Simulation summary

amorphous SiO2 with 4.1 OH per nm², reaction O-H* + MoCl5 → O-MoCl4* + HCl at a full inhibitor layer of pinacolborane (bound by HBpin + H* → BC6H12O2* + H2; 2.8 per nm²), 1.45 nm² cell by optB88-vdW//r²SCAN+rVV10 (remark: not checked against measurements; one patch of a glass that a learned potential made; the reference layer relaxed to a lower form; the slab has a lower form) => ΔETS (vs. separated reactants) 1.59 eV, activation barrier from the adsorbed state 2.45 eV, increase in TS energy caused by the inhibitor, relative to the uninhibited surface, each at its best site 2.21 eV, ΔEr for forming the adsorbed products from the non-interacting reactants 1.32 eV, reaction energy including product desorption, relative to the separated reactants 1.52 eV